1. the reaction WCl6(g) + 3/2 N2H4(g) → W(s) + 3/2 N2(g) + 6 HCl(g): ωB97M(2) with measured sublimation enthalpies (remark: the same calculation in ωB97M-V missed its lab check) ΔH$_{r}$ at 298 K -1.15 eV
2. clean Al(111) surface, C atom (bonded to 3 H and N; C-N 1.45 Å; one of 4 alike) of intact adsorbed Sn(NMe2)4, coverage 0.91 per nm²: r²SCAN on r²SCAN+rVV10 geometries (remark: partly dissociated, with a bond stretched by over 18%; at best metastable, as a reacted form is lower) Bader atomic charge q(C) in the electronic ground state 0.38 e
3. TaC (tantalum carbide) (space group Fm-3m, #225), isolated 0.39 nm thick (111) slab, 3 atomic layers, both faces Ta-terminated, 300 K, current along [10-1]: PBEsol on rescaled r²SCAN geometries (remark: not checked against measurements) Sharvin conductance per unit width 5.76 G₀/nm, ballistic conductance per unit area 1.16 ×10¹⁵ S/m², ballistic conductance per unit area normalised by its bulk value 1.07, relative conductivity σ/σ$_{bulk}$ (constant-τ approximation, same τ for both) 0.420
4. ZrO$_{2}$ (polar orthorhombic Pca2₁) doped with Y on 12.5% of the cation sublattice and charge-balanced by vacancies on 3.12% of O sites, (111) film at +2% biaxial strain, one quasi-random Zr28Y4O62 cell, uniform polarization reversal through the tetragonal structure: HSE06 on r²SCAN+rVV10 geometries (remark: not checked against measurements; the polar phase is strongly distorted; a more distorted form of the stress-free polar phase is lower; the tetragonal structure is distorted; the reversed state isn't stable) energy barrier to the tetragonal phase 1.9 meV per formula unit
5. a free-standing (100) film of 6 cation layers cut from polar orthorhombic (Pca21) Hf0.5Zr0.5O2, polar axis c, Hf and Zr in alternate planes, 1×2 cell, bare, doped with 1 Zn for Hf and 1 O vacancy per 51 Å² cell, dopants in the outermost cation layer at the face with the lower vacuum level before doping: r²SCAN+rVV10 (remark: not checked against measurements) incorporation energy of Zn from wurtzite ZnO, with monoclinic HfO$_{2}$ as by-product -0.071 eV per Zn, change with doping in E$_{vac}$(high) − E$_{vac}$(low), with high and low denoting the faces as ranked before doping 0.00 eV
6. CuAl2 (space group I4/mcm), free-standing 1.1 nm thick (100) film, 11 atomic layers, both faces Al-terminated and cut 1.09 Å above the next Al layer, with 3.5 N atoms/nm² adsorbed in an ordered layer on the top face: RPBE on rescaled r²SCAN geometries (remark: this method missed its lab check on elements' work functions; partly reconstructed from the ideal cut) WF (avg. of top and bottom faces) 4.02 eV
7. Ta (tantalum) (space group Im-3m, #229), diffusion of interstitial Br, at the highest saddle for diffusion in three dimensions, Br next to 8 Ta: DFT (r2SCAN) (remark: rough, from a coarse k-mesh) V$_{rel}$ 27.0 Å^3
8. outward diffusion of N at the Al-terminated γ-TiAl(110) surface, indices of the four-atom cell, 1.5 N atoms/nm², from its most stable site 2.15 to 5 Å deep to that up to 2.15 Å deep: RPBE on rescaled rev-vdW-DF2 geometries (remark: not checked against measurements) overall energy barrier without zero-point correction 2.08 eV
9. (2×1)-reconstructed Si(100) with one Br on every dimer atom after Br→F exchange of 3.4 per nm², removal of one surface atom as SiF2(g), 1.18 nm² cell: RPBE//r²SCAN+rVV10 (remark: not checked against measurements; an upper bound) removal energy at the easiest site found, with any ligands taken from the surface 3.98 eV
10. *CH$_{3}$CH$_{2}$I → *CH$_{2}$CH$_{2}$I + *H on Ru(0001) predosed with iodine to 4.9 atoms nm⁻², 1.02 nm² cell: r²SCAN+rVV10//rev-vdW-DF2 (remark: the same calculation in rev-vdW-DF2 missed its lab check on clean surfaces' barriers) energy barrier for the surface reaction from the adsorbed initial state 1.08 eV, apparent activation barrier, referenced to the gas-phase reactant 0.20 eV
11. a-InGaZnO$_{4}$ at a low density of 5.53 g/cm³, Ga atom (neighbours O at 1.84, 1.84, 1.84 and 1.85 Å; nearest metal Zn at 2.98 Å; 3.2 Å from the defect) at interstitial H (charge +1; as a hydroxyl; nearest metals In at 2.7 Å, In at 2.8 Å, In at 3.0 Å, Ga at 3.2 Å and Ga at 3.3 Å): LAK ΔSCF on r²SCAN geometries (remark: not checked against measurements; a learned potential made the glass; includes a lasting rearrangement of the glass; without the cell's charged background, about 0.2 eV higher per unit of positive charge) Ga 2p XPS binding energy shift vs. the mean over Ga atoms in the defect-free film 0.07 eV
12. the first transition state in the aqueous cleavage of the Si-O bond of Si(OH)F2-OSiH3 (a cluster model of SiO2) by water, 6 further explicit waters, in pure water, associative path; at this point: Si-O forms: ωB97M-V/SMD//B3LYP-D4 bond order (Wiberg) of the Si–O linkage to the departing fragment 0.73, net atomic charge of the silicon centre from intrinsic atomic orbitals 2.00 e, IAO partial charge of the leaving oxygen atom -1.02 e, Si-O Wiberg bond order (forming bond) 0.22
13. zero-bias junction of FE Hf$_{0.5}$Zr$_{0.5}$O$_{2}$(001) (Pca2_1) with Ti-terminated TiN(111) on both sides, 8 cation planes thick, ordered alloy, rock-salt TiN strained to fit the film, single domain, polarization counted from cubic fluorite, with Ge in place of all the outermost cations at its top interface, polarized away from the top interface, planes counted from the interface that the polarization points away from: r²SCAN+rVV10 (remark: not checked against measurements; an interface reacted; the film became distorted at an interface) polar cation–anion offset (out of plane, cation plane no. 2) 0.12 Å, polar cation–anion offset (out of plane, cation plane no. 3) 0.17 Å, polar cation–anion offset (out of plane, cation plane no. 4) 0.19 Å, polar cation–anion offset (out of plane, cation plane no. 5) 0.19 Å, polar cation–anion offset (out of plane, cation plane no. 6) 0.19 Å, polar cation–anion offset (out of plane, cation plane no. 7) 0.12 Å
14. MgO (space group Fm-3m), F on O's site next to Sc on Mg's site, charge 0, spin 1, about Cs symmetry, nucleus: O with 5 Mg at 2.05 to 2.11 Å and 1 Sc at 2.26 Å, 2.26 Å from the atom with the most spin: hybrid DFT (HSE06) (remark: the ground state is unsure) Fermi contact hyperfine coupling a$_{iso}$ of ¹⁷O -7.24 MHz, anisotropic part b of the ¹⁷O hyperfine interaction (A∥ = a$_{iso}$ + 2b) -0.96 MHz, ¹⁷O NQCC -0.39 MHz, η 0.17, net unpaired spin inside the atomic Voronoi polyhedron 0.032 electrons, l = 0 projected spin population in the atom's PAW sphere 0.001 electrons
15. Ni$_{3}$Al (trinickel aluminide) (space group Pm-3m, #221), aluminum atoms randomly occupying nickel lattice sites, 5.8 per 100 lattice sites, or 8% of the Ni sites, begun with parallel moments: r²SCAN on PBEsol geometries (remark: any ferromagnetism of this host is weak, and may not be real; this functional tends to overestimate metals' moments) electronic density of states at the Fermi energy, N(E$_{F}$) 0.53 states/(eV atom)
16. surface step Si(CH$_{3}$)$_{3}$* → Si(CH$_{3}$)$_{2}$* + CH$_{3}$* on aluminum/copper-terminated η2-CuAl(001), cell axes b < c < a: optB88-vdW//rev-vdW-DF2 (remark: the same calculation in rev-vdW-DF2 missed its lab check) energy barrier for the surface reaction from the adsorbed initial state 0.93 eV